DFT results

Crystal & Symmetry & System & Theory & Result \\
\hline
AsCd$_{2}$Mg$_{2}$Te$_{7}$Zn$_{4}$ & Cm & mid pair & r2SCAN & length of lattice vector a 27.22 Å; lattice parameter b 8.733 Å; lattice parameter c 8.647 Å; closest separation of the As atom pair 6.145 Å \\
CoNiSi & Pnma & (110) surface, 5.9 Å film & r2SCAN & WF 4.8 eV \\
Hf$_{6}$P$_{2}$Pt & P$\bar{6}$2m & (10$\bar{1}$0) slab, 19.0 Å thick film & HSE06 & calculated bandgap 0.0 eV \\
C$_{3}$FeLa$_{3}$ & Cmcm & (001) slab, 8.2 Å thick film & HSE12s & calculated bandgap 0.0 eV \\
AlCuNi$_{2}$Te$_{4}$ & I$\bar{4}$ & - & r2SCAN & heat of formation -0.2 eV atom⁻¹ \\
Ir$_{2}$Ni & Pnma & (001) slab, 11.8 Å thick film & PBEsol & DOS near E$_{F}$ (about ±0.2 eV) 1.597 states/eV per atom \\
KBrF6 & R-3m & (11-20) surface, 3.8 Å film & r²SCAN+rVV10 & surface energy 0.2 J/m² \\
HfSiTi & P31m & neutral silicon monovacancy (next to 6 Hf and 3 Ti), 27 atoms/cell & r2SCAN & DOS near E$_{F}$ (about ±0.4 eV) 0.637 states/eV per atom \\